CoAl (space group Pm-3m), in shear on (001) along [100], other stresses relaxed by RPBE (remark: the same calculation in r2SCAN missed its lab check) => ideal shear strength (ISS) taken as the first peak in true stress 24.4 GPa
three-step CpNiNO/CH3CH2I/H2 thermal ALD process for Ni on a Ni(111) surface, doses: 10 Pa for 2 s then 100 Pa for 10 s then 100 Pa for 10 s, with 5 s purges by a mean-field microkinetic model on RPBE//rev-vdW-DF2 (worse than guessing on published processes) (remark: this model missed its lab check; the model has no sink for the precursor's carbon, so any that stays limits growth; self-limited growth) => net Ni deposition per ALD cycle at 300 °C 1.3 atoms/nm², net Ni deposition per ALD cycle at 400 °C 2.9 atoms/nm²
silicon (Si), fluorine interstitial adjacent to carbon at a substitutional site, net spin 0 μB at charge +1 and 1 μB at charge 0 by r2SCAN meta-GGA (remark: one charge is never the lowest (negative U); this method missed its lab check) => charge-state transition level (+/0) referenced to the VBM 0.68 eV, charge-state transition level (+/0) under the CBM 0.09 eV
bare Mo(110), band of the symmetric Ru-C stretch of CH2 bonded to C and Ru (one mode per cell) at the reacting site after the step Ru(dmbd)(CO)3 → Ru(dmbd)(CO)2* + CO* (dmbd = 2,3-dimethylbutadiene), 1.1 nm² cell by rev-vdW-DF2 (remark: such values missed their lab check in r2SCAN+rVV10; the product may have lower forms) => wave number (harmonic) 377 cm⁻¹
amorphous CaMgSi2O6, reaction Si-O + HF → Si-F + H-O of one molecule with one Si-O bond, at one 1.65 Å bond picked as typical, with the attacked Si bonded to 4 O, and the leaving O to 2 Si at an angle of 121° to the bond, in the product by r2SCAN+rVV10 (remark: a learned potential made the glass; other bonds change too) => leaving-group distance d(Si–O_lg) at the attacked Si 3.42 Å, Si–F distance (attacked atom to the molecule's F) 1.67 Å, F(molecule)–H(transferred) distance 1.56 Å, separation between the departing oxygen and the hydrogen being transferred 0.97 Å
Sb in place of Si at the MoSi2(110) (tetragonal) / TaN(0001) (WC-type, Ta-terminated) coincidence interface, one solute atom per 0.71 nm², matched at 4:9 surface cells, rotated by 0.1°, TaN strained by 2.8% and 2.5% by r2SCAN meta-GGA (remark: this method missed its lab check; an idealized interface, with no sites tried inside the TaN; the host has moments that may be an artifact; the conductor would break within itself first) => solute-induced change in the work of separation per solute atom in the Rice-Wang model, solute on the MoSi2 side after fracture (negative = embrittling) -2.30 eV, change in ideal work of separation per unit area on solute segregation, solute remaining on the MoSi2 surface -0.52 J m⁻²
hydroxylated wurtzite ZnO(0001), with 5.6 bridging OH per nm², Br atom (in Br3Sn; bonded to Sn) of the adsorbed product of the step O-H* + SnBr4 → O-SnBr3* + HBr, coverage 0.92 per nm² by r2SCAN on r2SCAN+rVV10 geometries (remark: the slab has an unscreened polarization field; the product may have lower forms) => Bader atomic charge q(Br) in the electronic ground state -0.46 e
HfB2 (space group P6/mmm), Na on Hf's site, rich limits set by the pure elements or spontaneous vacancies, ignoring other compounds by RPBE on r2SCAN geometries (remark: not checked against measurements; may not be converged with the cell's size) => heat of solution of bulk sodium at the Hf-rich limit 3.96 eV, heat of solution of bulk sodium at the B-rich limit 1.03 eV
gaseous Al(EtCp)Me2, name: (ethylcyclopentadienyl)dimethylaluminium by G0W0@ωB97X-D3(BJ)//ωB97X-D3(BJ) (remark: not checked against measurements) => vertical ionization energy from occupied level 2 (counted from the HOMO, degenerate levels as one) 9.2 eV, vertical ionization energy from occupied level 3 (counted from the HOMO, degenerate levels as one) 10.0 eV, vertical ionization energy from occupied level 4 (counted from the HOMO, degenerate levels as one) 11.0 eV, vertical ionization energy from occupied level 5 (counted from the HOMO, degenerate levels as one) 12.4 eV, vertical ionization energy from occupied level 6 (counted from the HOMO, degenerate levels as one) 12.9 eV, vertical ionization energy from occupied level 7 (counted from the HOMO, degenerate levels as one) 13.2 eV
amorphous Ga-Zn-O with Ga:Zn = 5:1, O atom (bonded to 2 Ga and 1 Zn; 3.30 Å from the defect) at an O vacancy (charge 0; the missing O was bonded to 3 Ga and 1 Zn; nearest metals Ga at 1.6 Å, Ga at 1.8 Å, Ga at 2.1 Å, Zn at 2.7 Å and Ga at 3.5 Å) by HSE06 on r2SCAN geometries (remark: such values missed their lab check; a learned potential made the glass) => ¹⁷O quadrupolar coupling constant C_Q 4.78 MHz
atomic sulfur on Pt(111), 2.1 S atoms/nm², most stable site by rev-vdW-DF2 => largest host-lattice atomic displacement u_max 0.12 Å, host-lattice strain energy 0.20 eV
bare TiN(100), surface Ti atom (bonded to 5 N, and to Co of the adsorbate; level with the adsorbate-free surface's top heavy atom) beside the adsorbed product of the step CCTBA → CO* + C11H10Co2O5* (CCTBA dissociates at its Co-C bond), coverage 0.86 per nm² by RPBE ΔSCF on r2SCAN+rVV10 geometries (remark: its lab check passed, but had no case like this; its calibration, in a metal, may not carry over; the product may have lower forms) => Ti 2p3/2 core-level binding energy (CLBE, Fermi-level reference, aligned to one measured peak) 454.98 eV
amorphous In-Zn-O with In:Zn = 5:1, O atom (neighbours In at 2.09 Å (which has 6 O), In at 2.11 Å (6 O), In at 2.19 Å (5 O); 3.45 Å from the defect) at an O vacancy (charge 0; the missing O was bonded to 4 In; nearest metals In at 2.1 Å, In at 2.2 Å, In at 2.6 Å, In at 2.7 Å and Zn at 3.3 Å), 1 eV broadening, energy scale calibrated to ZnO's measured peak by LAK with a full core hole on r2SCAN geometries (remark: such values missed their lab check; a learned potential made the glass; the structure isn't a minimum in HSE06) => O K-edge XANES onset energy at σ = 0.25 Mb 530.43 eV, center of mass of the O K-edge XAS spectrum between 528 and 548 eV 538.21 eV, position of the 1st of 2 absorption peaks at the O K edge 532.6 eV, O K-edge absorption peak energy (2nd of 2 peaks) 539.5 eV
the second transition state in the aqueous cleavage of the Si-H bond of SiH(GeH3)(OH)-H (a cluster model of SiGe) by water, 3 further explicit waters, in pure water, associative path; at this point: Si-H breaks and H transfer by B3LYP-D4/C-PCM => d(Si–H) for the bond to the leaving group 1.716 Å, magnitude of the unstable-mode frequency 1001 cm⁻¹
iridium (Ir) (space group Fm-3m), step-edge kink (close-packed B step with triangular microfacets) on the (111) facet, unreconstructed, from the vicinal (17 19 9) surface with kinks 12.2 Å apart and terraces 7.8 Å wide by DFT (PBEsol) (remark: the same calculation in r2SCAN+rVV10 missed its lab check; not converged with the slab's thickness or the k-mesh) => formation energy per kink 366 meV, average thermal kink spacing estimated at 25 °C for non-interacting kinks 210000 nm, average thermal kink spacing estimated at 200 °C for non-interacting kinks 1100 nm, average thermal kink spacing estimated at 400 °C for non-interacting kinks 75 nm
Ni2Al3 (space group P-3m1), Si migration by the vacancy mechanism, on Al's site, paired with a vacancy of Al by PBEsol on r2SCAN geometries (remark: not checked against measurements) => Eb(solute–vacancy), with Eb > 0 for attraction 0.15 eV